DFT results

1. Fe$_{2}$GeO$_{4}$ (I4$_{1}$/amd, no. 141): PBE+U formation energy from the elements -1.83 eV atom⁻¹
2. MoO$_{7}$Sr$_{3}$Ti (I4mm, no. 107): PBEsol formation energy from the elements -2.92 eV atom⁻¹